{"compound": "beta-PdBi2", "system": "compare: structure", "method": "LDA against the same structure", "LDA energy above the lower-energy polymorph in the trial report [meV atom⁻¹]": 52}
{"compound": "B1 scandium monosulfide", "system": "compare: structure", "method": "LDA against the same structure", "LDA energy above the lower-energy polymorph in the trial report [meV atom⁻¹]": 19}